Simulation summary

RPA on r²SCAN's orbitals predicts that a single interstitial Mo atom in a-Nb₂O₅ (charge state +6, averaged over cells) (remark: not checked against measurements; a learned potential made the glass; a saddle is unconfirmed; a lower path may be missing; from 1 of 2 cells) has a r2SCAN-referenced change in the barrier to diffuse 10 Å away from the lowest site of 0.27 eV.

RPA on r²SCAN's orbitals predicts that K dissolved interstitially in a-SiCN:H with 21% H (charge state +1, averaged over cells) (remark: not checked against measurements; the glass is a bond-switching model; the guest binds to a flaw of the glass in some cells; a lower path may be missing; from 1 of 2 cells) has a r2SCAN-referenced change in the barrier to diffuse 10 Å away from the lowest site of -0.02 eV.

RPA on r²SCAN's orbitals gives a single interstitial Li atom in a-GeO₂ (charge state +1, averaged over cells) (remark: not checked against measurements; a learned potential made the glass; from 1 of 2 cells) a r2SCAN-referenced change in the barrier to diffuse 10 Å away from the lowest site of 0.03 eV.

RPA on r²SCAN's orbitals gives an extra K atom in phosphosilicate glass with one P to eight Si (charge +1, mean over cells) (remark: not checked against measurements; the glass is a bond-switching model; from 1 of 3 cells) a r2SCAN-referenced change in the barrier to diffuse 10 Å away from the lowest site of 0.00 eV.

RPA on r²SCAN's orbitals predicts that an extra Na atom in amorphous MgSiO3 (charge +1, mean over cells) (remark: not checked against measurements; a learned potential made the glass; from 1 of 2 cells) has a r2SCAN-referenced change in the barrier to diffuse 10 Å away from the lowest site of -0.04 eV.

RPA on r²SCAN's orbitals gives a single interstitial Cu atom in a-Si₃N₄ (charge state +1, averaged over cells) (remark: not checked against measurements; a learned potential made the glass; the guest binds to a flaw of the glass in some cells; from 1 of 4 cells) a r2SCAN-referenced change in the barrier to diffuse 10 Å away from the lowest site of 0.21 eV.